Computed values

compound  system  functional  remark  result
bare RuO2(110) surface  etch step *OH + *OH → *O + H2O(g) (H2O forming from OH and a neighbouring OH; once the site has reacted with 2 HF), A = 1.18 nm² per surface cell  rev-vdW-DF2//r2SCAN+rVV10  not checked against measurements; its electronic state is in doubt; r2SCAN+rVV10's magnetism here may be an artefact; the initial surface may have a lower form  ΔE‡ 1.99 eV
chlorinated (0001) surface of α-Al2O3 bearing 5.1 terminal chlorine atoms and 5.1 bridging OH groups per square nanometer  etch step *AlCl + HCl(g) → *AlCl-Cl + H (on 1 O) (HCl splitting its H-Cl bond), 1.37 nm² slab model  r2SCAN+rVV10  not checked against measurements; a lower path may exist  barrier height ΔE‡ above the adsorbed pre-reaction complex 0.70 eV; transition state energy E_TS referenced to the free reactants 0.51 eV; E_a,rev 0.56 eV; overall E_a (max. rise from any state to a later state) 0.70 eV
hydroxylated β-Ga2O3(010) with 5.8 terminal and 5.8 bridging OH/nm²  reaction O-H* + Ga(tBu)3 → O-Ga(tBu)2* + isobutane (first ligand exchange), lateral cell area of 1.37 nm²  r2SCAN+rVV10  this method missed its lab check on barriers; a lower path may exist  ΔE‡ (from the adsorbed state) 0.98 eV; relative energy of the transition state (zero = separated reactants) -0.22 eV; ΔE‡_rev (adsorbed products) 2.35 eV; max(E_j − E_i) over all states i and later states j of the reaction path, including the desorbed state 0.98 eV
bare (110) surface of InAs  etch step HF(g) → F (on 1 In) + H (on 1 As) (HF splitting its H-F bond, starting over In and As), 1.57 nm² slab model  r2SCAN+rVV10  not checked against measurements  barrier height ΔE‡ above the adsorbed pre-reaction complex 0.45 eV; transition state energy E_TS referenced to the free reactants -0.13 eV; E_a,rev 0.29 eV
GaN(0001) with Cl:Ga(top) = 3:4  ligand transfer Cl* + HCOOH → HCOO* + HCl, which hands HCOO to a top Ga atom (originally bonded to 3 N and 2 Cl), A = 1.05 nm² per surface cell  HSE06-D3(BJ)//r2SCAN+rVV10  r2SCAN+rVV10 missed its lab check on barriers; a higher saddle may lie on the way; the polar slab has an unscreened field  barrier height measured from the adsorbed state 1.34 eV; apparent activation barrier relative to the separated reactants 0.58 eV
fluorinated m-HfO2(-111), F areal density 18.3 × 10¹⁴ cm⁻²  ligand transfer F* + HBr → Br* + HF, which hands Br to a top Hf atom (originally bonded to 5 F and 3 O), A = 1.31 nm² per surface cell  rev-vdW-DF2//r2SCAN+rVV10  r2SCAN+rVV10 missed its lab check on barriers; a higher saddle may lie on the way; a lower path may exist; a surface atom is also pulled from its site; the saddle covers only part of the step; the starting site has a lower form; the surface is metastable, as it has a lower form  barrier height measured from the adsorbed state 0.72 eV; apparent activation barrier relative to the separated reactants 0.46 eV
clean GaAs(001)-c(4×4)β surface  reaction In(CH3)3(g) → In(CH3)2* + CH3* (dissociative adsorption) at the two atoms of one dimer (bare As and bare As), central member of a block of dimers, supercell area 1.28 nm²  HSE06-D3(BJ)//r2SCAN+rVV10  r2SCAN+rVV10 missed its lab check on barriers  ΔE‡ (from the adsorbed state) 1.14 eV; relative energy of the transition state (zero = separated reactants) 0.36 eV; E_a,rev 2.07 eV; energetic span of the reaction path (largest rise from any state to a later one) 1.14 eV
SiO2(101) (α-cristobalite, 4.9 single silanols/nm²)  reaction O-BBr2* + H2O → O-BBr(OH)* + HBr (co-reactant's ligand exchange; following O-H* + BBr3 → O-BBr2* + HBr; the grafted B is bonded to one O of the surface), lateral cell size 1.63 nm²  HSE06-D3(BJ)//r2SCAN+rVV10 with a CCSD(T) cluster correction  r2SCAN+rVV10 missed its lab check on barriers  intrinsic activation energy (adsorbed state to transition state) 0.63 eV; transition state energy E_TS referenced to the non-interacting reactants -0.44 eV; ΔE‡_rev (adsorbed products → TS) 0.47 eV; overall barrier E_b (biggest climb from any state to a downstream state, up to and including desorption) 0.63 eV
(2×1) dimer reconstruction of silicon (100) bearing one chemisorbed hydrogen atom on each dimer atom  reaction Si-H* + BCl3 → Si-Cl* + BHCl2 (ligand's swap with surface hydrogen), lateral cell size 1.18 nm²  HSE06-D3(BJ)//r2SCAN+rVV10  not checked against measurements  intrinsic activation energy (adsorbed state to transition state) 0.57 eV; transition state energy E_TS referenced to the non-interacting reactants 0.21 eV; ΔE‡_rev (adsorbed products → TS) 0.65 eV; overall barrier E_b (biggest climb from any state to a downstream state, up to and including desorption) 0.57 eV
Ge(110), with one H on each top Ge atom  etch step (*Ge)Ge(OH)3 + H2O(g) + NH3(g) → *GeH + Ge(OH)4(g) + NH3(g) (H2O breaking the last Ge-Ge back bond, with NH3 as the proton's relay; once the site has reacted with 2 H2O), 1.36 nm² cell  RPBE//r2SCAN+rVV10  r2SCAN+rVV10 missed its lab check on barriers  barrier height ΔE‡ above the adsorbed pre-reaction complex 1.27 eV; transition state energy E_TS referenced to the free reactants 0.82 eV; max(E_later − E_earlier) over all pairs of states on the reaction pathway, desorption included 1.27 eV
ZnF2(110) surface  ligand transfer F* + B(CH3)3 → CH3* + BF(CH3)2, which hands CH3 to a top Zn atom (originally bonded to 5 F), A = 1.65 nm² per surface cell  rev-vdW-DF2//r2SCAN+rVV10  r2SCAN+rVV10 missed its lab check on barriers  barrier height measured from the adsorbed state 0.91 eV; apparent activation barrier relative to the separated reactants 0.31 eV; barrier for the reverse step, starting from the adsorbed products 0.48 eV; largest cumulative energy rise from any state to a later one on the reaction and desorption pathway 1.06 eV
H-covered InN(0001)  reaction H* + H* → H2(g) (recombinative desorption) at two neighbouring top atoms (In-H and In-H), H on three top atoms in four, 1.30 nm² cell  r2SCAN+rVV10  this method missed its lab check on barriers  forward reaction barrier, E_a,fwd 1.25 eV